Formula; Symmetry; Functional; Surface energy of the lowest termination of the easiest face [J/m²]; Work function of the lowest termination of the easiest face [eV]
Sc5O2; #12; DFT-r2SCAN; 1.21; 3.14
La8Ge3SbTe4; #166; r2SCAN+rVV10; 0.66; 3.37